First-principles data

Compound & Case & Functional & Remark & Harmonic wavenumber [cm-1] \\
\hline
amorphous SiO2 with 4.1 OH per nm² & band of the symmetric Si-O stretch of O bonded to C and Si (mixed with the symmetric Si-O stretch of O bonded to two Si; motion of the slab's own bonds; one mode per cell) at the reacting site after the step O-H* + Si(nPr)(OMe)3 → O-Si(OMe)3* + C3H8, 1.5 nm² cell & rev-vdW-DF2 & such values missed their lab check in r2SCAN+rVV10; one small patch, and a learned potential made the glass; the product may have lower forms; less sure, as it couples to atoms that were held & 608 \\